{"compound": "tetragonal Pd3Hg intermetallic", "space_group": "I4/mmm, No. 139", "method": "r2SCAN", "density of states at the Fermi level with spin-orbit coupling [per eV per atom]": 0.56}
{"compound": "orthorhombic HfAuZn3 intermetallic", "space_group": "Pnma, No. 62", "method": "r2SCAN", "density of states at the Fermi level with spin-orbit coupling [per eV per atom]": 0.38}
{"compound": "tetragonal palladium rhodium antimonide Pd2RhSb", "space_group": "P4/mmm, No. 123", "method": "r2SCAN", "density of states at the Fermi level with spin-orbit coupling [per eV per atom]": 0.31}
{"compound": "orthorhombic Ta5Ru3 intermetallic", "space_group": "Cmmm, No. 65", "method": "r2SCAN", "density of states at the Fermi level with spin-orbit coupling [per eV per atom]": 0.49, "cohesive energy E_c including the spin-orbit interaction [eV/atom]": 7.35}
{"compound": "Y5Si2Sb2", "space_group": "Cmce", "method": "r²SCAN+rVV10", "density of states at the Fermi level with spin-orbit coupling [per eV per atom]": 0.70}
{"compound": "tetragonal ordered YMg0.5Zn1.5Pt2", "space_group": "P-4m2, No. 115", "method": "r2SCAN", "density of states at the Fermi level with spin-orbit coupling [per eV per atom]": 0.43, "cohesive energy E_c including the spin-orbit interaction [eV/atom]": 4.34}
{"compound": "tetragonal barium ruthenium iridium phosphide BaRuIrP2", "space_group": "I-4m2, No. 119", "method": "r2SCAN", "density of states at the Fermi level with spin-orbit coupling [per eV per atom]": 0.32}
{"compound": "orthorhombic zirconium tantalum boride ZrTaB3", "space_group": "Cmcm, No. 63", "method": "r2SCAN", "density of states at the Fermi level with spin-orbit coupling [per eV per atom]": 0.14, "cohesive energy E_c including the spin-orbit interaction [eV/atom]": 7.30}